DFT results

| formula | symmetry | system | functional | remark | result |
|---|---|---|---|---|---|
| Si-H cleavage by H2O(l) in Si(SiH3)3-H (cluster model for Si) | - | associative pathway in pure water, 3 extra explicit H2O | ωB97M-V/SMD//B3LYP-D4 | this method missed its lab check | largest free energy barrier at 25 °C measured from the reactants or any preceding minimum 145.2 kJ mol⁻¹; log10 of the Eyring rate constant per bond (s⁻¹) in pure water at 25 °C -12.6 |
| gas-phase ligand exchange Cu(acac)2 + BH3 → CuH(acac) + BH2OC(CH3)(CHC(CH3)(O)) | - | acac: acetylacetonate | ωB97X-D3(BJ) | - | length of the reacting Cu–O bond in the first reactant 1.92 Å; Mayer bond order of the reacting Cu-O bond in the first reactant 1.16; Cu Hirshfeld charge (first reactant) 0.65 e; internuclear distance of the reacting B–H bond in the second reactant 1.20 Å; Mayer bond index for the B-H bond that reacts in the second reactant 0.98; B Hirshfeld charge (reactant 2) 0.18 e |
| supported Au_2 cluster on bare α-Al2O3(0001) | - | best structure from the search, no reaction with the substrate | rev-vdW-DF2 | the same calculation in r2SCAN+rVV10 missed its lab check; the flat form isn't level | energy released per atom when isolated adatoms aggregate into the cluster (positive if exothermic) 1.05 eV; energy to remove one atom from the cluster as an isolated adatom 2.11 eV; per-atom energy with the bulk metal as zero 1.30 eV; E_bind per atom, free-atom reference (positive = stable) 2.07 eV |
| NH3(ads) on Ru(0001) | - | - | optB88-vdW//rev-vdW-DF2 | the same calculation in rev-vdW-DF2 missed its lab check | ΔE_ads (negative for stable adsorption) -1.17 eV |
| amorphous indium-gallium oxide (1:2 In:Ga) | - | In atom (neighbours O at 2.10, 2.12, 2.13, 2.16, 2.23 and 2.42 Å; nearest metal In at 3.08 Å; 6.12 Å from the defect) at an O vacancy (charge +1; the missing O was bonded to 1 In and 2 Ga; nearest metals Ga at 1.7 Å, In at 1.9 Å, Ga at 2.3 Å, In at 2.7 Å and Ga at 3.5 Å) | DFT-r2SCAN | a learned potential made the glass; this form is never the stable one in HSE06 | integrated s spin density within the atom's PAW sphere 0.003 electrons; np↑ − np↓ within the atomic PAW sphere 0.001 electrons; nd↑ − nd↓ in the atom's PAW sphere 0.000 electrons |
| a-ZrO2-coated a-Al2O3 | - | O vacancy (charge +1; spin moment 1 μB; 1.7 Å into the amorphous ZrO2 from the interface; nearest its centre are O at 1.4 Å, Al at 1.6 Å and O at 1.7 Å) in a stack | PBEsol on HSE06 geometries | atoms' shifts narrowly missed their lab check; one small model of the interface; includes a wider rearrangement of the stack; the carrier is trapped on other atoms nearby | defect-induced initial-state O 1s core-level shift for one atom 1.4 Å from the defect center 0.19 eV; defect-induced initial-state Al 2p core-level shift for one atom 1.6 Å from the defect center -0.08 eV; defect-induced initial-state O 1s core-level shift for one atom 1.7 Å from the defect center -0.05 eV; defect-induced initial-state Zr 3d core-level shift for one atom 2.4 Å from the defect center -0.06 eV; defect-induced initial-state O 1s core-level shift for one atom 2.6 Å from the defect center 0.07 eV; defect-induced initial-state O 1s core-level shift for one atom 2.8 Å from the defect center 0.28 eV |
| RuYB2 | Pnma, orthorhombic | at the r2SCAN equilibrium geometry, lattice constants ordered b < a < c | PBEsol + Boltzmann transport with a constant mean free path | not checked against measurements | orbital magnetoresistance with the field perpendicular to the current (three-axis average, field × mean free path = 100 T nm) 2.2 %; orbital magnetoresistance with the field perpendicular to the current (three-axis average, field × mean free path = 1000 T nm) 64 %; longitudinal orbital magnetoresistance Δρ/ρ at Bℓ = 100 T nm, averaged over three axes 1.1 %; longitudinal orbital magnetoresistance Δρ/ρ at Bℓ = 1000 T nm, averaged over three axes 21 % |
| amorphous Al2O3 with one added Ir atom | - | charge state +1, averaged over cells | DFT-r2SCAN | not checked against measurements; a learned potential made the glass; a lower path may be missing; a saddle is unconfirmed | effective migration barrier over 10 Å, measured from the lowest site 3.34 eV |
| CH3CH2CO(ads) on Co(0001) | - | - | rev-vdW-DF2 | - | net Bader charge of the adsorbate -0.58 e; ΔWF on adsorption, 0.85 nm² per adsorbate -0.56 eV; maximum harmonic vibrational wavenumber of the adsorbate 3026 1/cm |
| silver | Fm-3m, cubic | substitutional Fe atom (FeAg) | RPBE + defect scattering theory | the functionals differ widely | dρ_0/dc (c → 0) 5.81 μΩ cm per at.% |
| gas-phase dissociation Ti(NH2)3(NMe2)⁻ → Ti(NH2)3⁻ + NMe2 | - | - | ωB97M-V//ωB97X-D3(BJ) | not checked against measurements; a ground state's spin is unsure; spin-contaminated | 0 K dissociation energy 3.54 eV |
| a (100) superlattice of rutile TiO2 and HfO2 | - | 3 and 1 cation planes in turn, stress-free, space group P2 | DFT-PBEsol | not checked against measurements | lowest Γ-point optical phonon frequency (48-atom cell, no LO-TO splitting) 50 1/cm; highest Γ-point optical phonon frequency (48-atom cell, without LO-TO splitting) 816 1/cm |